| Crystal | Space group | System | Method | Volume per atom [Å³ per atom] |
|---|---|---|---|---|
| MoSTe | Cm | +3% uniaxial deformation along [001] | LDA | 21.6 |
| ScB<sub>2</sub>N<sub>3</sub> | P-6m2 | - | rev-vdW-DF2 | 10.6 |
| NbLiSO | Pmm2 | -0.8% uniaxial deformation along [100] | MACE-MPA-0 (machine-learned potential) | 15.9 |
| TaTiN<sub>2</sub> | P3m1 | biaxial ε<sub>∥</sub> = +0.8%, (0001) plane | PET-MAD-S 1.6 (machine-learned potential) | 12.5 |
| CuAgO<sub>4</sub> | Imma | - | PBE | 13.4 |
| Zn5S2Se2Te | I-4m2 | +2% uniaxial strain along [001] | Stillinger-Weber (force field) | 23.0 |
| SnZrS<sub>4</sub> | P-4m2 | under 1 GPa pressure | PET-OMat-S (machine-learned potential) | 21.8 |
| Ru<sub>3</sub>W<sub>4</sub>Ta | P4/mmm | - | revTPSS | 15.0 |
| ZnCdS<sub>2</sub> | P3m1 | biaxial ε<sub>∥</sub> = -2%, (11-20) plane | PBEsol | 21.5 |
| Ge<sub>9</sub>Si | I-4m2 | biaxial ε<sub>∥</sub> = -1.2%, (001) plane | r²SCAN | 22.1 |
| Ta<sub>2</sub>LiAgS<sub>6</sub> | Cmmm | under 6 GPa pressure | PBEsol | 18.3 |
| ZnCuMg | Imma | biaxial ε<sub>∥</sub> = +0.8%, (001) plane | PBEsol | 14.9 |